Calculations on BuNH2 adsorbed on Si(100)-(2×1), with one OH and one H on each dimer, and every OH on the same side of the row (molecular adsorption, coverage 0.85 nm⁻²) with RPBE-D3//r2SCAN+rVV10 (remark: not checked against measurements) yield an adsorption energy (negative if bound) of -0.89 eV. Calculations on the decomposition of surface-bound CHCHCHCHCHCO to surface-bound CCHCHCHCHCO and hydrogen adatom on Rh(111) with RPBE//rev-vdW-DF2 (remark: not checked against measurements) yield a ΔrE for separately adsorbed species of -0.21 eV. With PBE0-D3(BJ) on r2SCAN+rVV10 geometries, we obtain for the reaction In-O + H2O → In-OH + H-O of one molecule with one In-O bond in amorphous InGaZnO4 (at one 2.19 Å bond picked as typical, with the attacked In bonded to 6 O, and the leaving O to 4 In at angles of 108°, 112° and 139° to the bond) (remark: a learned potential made the glass; the attacked bond doesn't fully break) a calculated Eg(Γ) at the transition state of 3.46 eV and a calculated zone-centre energy gap of the cell at the product geometry of 3.49 eV. With ωB97M-V//ωB97X-D3(BJ), we obtain for SeF2⁻(g) → SeF⁻(g) + F(g) (remark: not checked against measurements) a 0 K dissociation energy of 3.42 eV. Calculations on an O atom (of a hydroxyl; neighbours Ga at 1.87 Å (which has 4 O), In at 2.07 Å (6 O); H at 1.019 Å; 1.02 Å from the defect) at interstitial H (charge +1; as a hydroxyl; nearest metals Ga at 2.4 Å, In at 2.6 Å, In at 2.9 Å, In at 2.9 Å and In at 3.1 Å) in non-crystalline In–Ga–Zn oxide with [In]:[Ga]:[Zn] = 3:2:1 with DFT-r2SCAN (remark: such values missed their lab check; a learned potential made the glass; includes a lasting rearrangement of the glass) yield a ¹⁷O quadrupolar coupling constant C_Q of 5.27 MHz and a quadrupole asymmetry parameter η of 0.54. Calculations on gaseous GaMe2(OPh) (name: dimethyl(phenoxo)gallium) with ωB97X-D3(BJ) yield a Hirshfeld atomic charge of Ga of 0.57 e, a net charge on each methyl ligand from Hirshfeld population analysis of -0.13 e and a Hirshfeld charge on the phenoxo ligand of -0.32 e. With binary-encounter-Bethe (BEB) theory on Hartree-Fock orbitals with an ωB97M-V threshold, we obtain for gaseous SnCl3(OtBu) (name: (tert-butoxo)trichlorotin) (remark: not checked against measurements) a σ_max (total electron-impact ionization) of 23.1 Å² and an electron ionization (EI) cross-section peak energy of 76 eV. Calculations on an isolated slab with 6 metal-atom layers built from bulk P42/nmc HfO2 in the (101) orientation (indexed on a 3.6 × 3.6 × 5.2 Å cell, bare, doped with 1 Al for Hf and 1 interstitial H per 45 Å² cell, dopants in the middle layers) with r2SCAN+rVV10 (remark: not checked against measurements; the doped film is only metastable) yield an average ECN of Al of 4.6, an average length of the bonds formed by aluminum of 1.855 Å, an average Bader effective charge of Al of 2.50 e, a d_min(Al–H) of 2.07 Å and an average change in host bond vectors far from the dopant sites of 0.16 Å. Calculations on TiSi2 (Fddd) (C54 structure, axes b < a < c, in tension along [011], other stresses relaxed) with DFT-r2SCAN yield a length of the most stretched Si–Si bond at 0% tensile strain of 2.519 Å, a length of the most stretched Si–Si bond at 1% tensile strain of 2.537 Å, a length of the most stretched Si–Si bond at 2.5% tensile strain of 2.565 Å, a length of the most stretched Si–Si bond at 5% tensile strain of 2.616 Å, a length of the most stretched Si–Si bond at 7.5% tensile strain of 2.670 Å and a length of the most stretched Si–Si bond at 10% tensile strain of 2.727 Å. With r2SCAN-D4//ωB97X-D3(BJ), we obtain for the gas-phase dissociative electron attachment e⁻ + AlMe2(nPr) → AlMe(nPr)⁻ + CH3 (remark: not checked against measurements) a 0 K thermochemical threshold energy of 2.44 eV. Calculations on the antipolar Pbca phase of HfO2 with 6.25% of the cations replaced by La, another 6.25% by Sc and 3.12% of the O atoms removed for charge compensation (σ = 0, single SQS configuration, Hf28La2Sc2O62) with r2SCAN+rVV10 yield an average volume per cation of 33.48 Å3. Calculations on the reaction SiMe3(NMe2) → SiMe3* + NMe2* (SiMe3(NMe2) = (dimethylamino)trimethylsilane) on amorphous Al2O3 surface with 7.2 F atoms per nm² (1.11 nm² supercell, gas pressure 10 Pa) with transition-state theory on rev-vdW-DF2//r2SCAN+rVV10 (remark: this method missed its lab check on sticking probabilities; a product has no bond to the surface, and might desorb; one patch of a glass that a learned potential made; the product can fall back, so it assumes a further step that takes 1 s; the slab has a lower form; with estimated vibrations) yield a common logarithm of the net per-site reaction rate in s⁻¹ at 150 °C, competition from other reactions ignored of -11.5, a common logarithm of the net per-site reaction rate in s⁻¹ at 250 °C, competition from other reactions ignored of -8.9, a common logarithm of the net per-site reaction rate in s⁻¹ at 350 °C, competition from other reactions ignored of -9.7 and a common logarithm of the net per-site reaction rate in s⁻¹ at 450 °C, competition from other reactions ignored of -10.5. Calculations on Fe_Ta in orthorhombic tantalum(V) nitride (Wyckoff position 4c, coordinated by 6 N at an average distance of 2.08 Å) with r2SCAN with HSE06 band edges (remark: a further charge may be stable; this method missed its lab check) yield a highest stable charge state of 4 e. With DFT-r2SCAN, we obtain for an O atom (bonded to 1 In and 3 Zn; 3.67 Å from the defect) at interstitial H (charge -1; as a hydroxyl; nearest metals In at 2.4 Å, Zn at 2.5 Å, Zn at 2.6 Å, Zn at 2.8 Å and Zn at 2.9 Å) in amorphous indium zinc oxide with an atomic In:Zn ratio of 1:3 (remark: not checked against measurements; a learned potential made the glass; it may ionize in a larger cell; metals trap two of the electrons, and in HSE06 such forms are almost never as stable as charge +1; includes a lasting rearrangement of the glass; without the cell's charged background, about 0.2 eV higher per unit of positive charge; with the core hole its sign may differ) an initial-state chemical shift of the O 1s binding energy from its mean in the defect-free film of 0.44 eV and an initial-state chemical shift of the O 1s XPS binding energy from the same atom's defect-free value of 0.05 eV. With DFT-r2SCAN, we obtain for an ordered alloy with Be on 1 of 8 Ga sites in GaN (P63mc) (wurtzite structure, neutral Ga7BeN8 cell of symmetry P3m1, in tension along [0001], other stresses relaxed) a deformation energy ΔE at 1% strain in tension of 1.1 meV per atom, a deformation energy ΔE at 2.5% strain in tension of 6.9 meV per atom, a deformation energy ΔE at 5% strain in tension of 27.5 meV per atom, a deformation energy ΔE at 7.5% strain in tension of 60.7 meV per atom, a deformation energy ΔE at 8.8% strain in tension of 81.0 meV per atom and a deformation energy ΔE at 9.4% strain in tension of 91.8 meV per atom. Calculations on one N2 molecule in SiO2 with an amorphous structure with r2SCAN on r2SCAN+rVV10 geometries (remark: not checked against measurements; a learned potential made the glass) yield an E(host + gas) − E(host) − E(free gas) at the most stable site (median of 5 cells) of -0.07 eV.